Simulation summary

[PBEsol on HSE06 geometries] monoclinic HfO2, Sn-for-Hf substitution next to a Sn-for-Hf substitution, charge -1, spin 1/2, about C1 symmetry, nucleus: Hf with 7 O at 2.06 to 2.24 Å, 4.0 Å from the atom with the most spin (remark: this charge is never the stable one; the isotropic part lacks core polarization): ¹⁷⁷Hf Fermi contact hyperfine interaction = 10.9 MHz, axial part (A∥ − A_iso)/2 of the ¹⁷⁷Hf hyperfine tensor = 0.96 MHz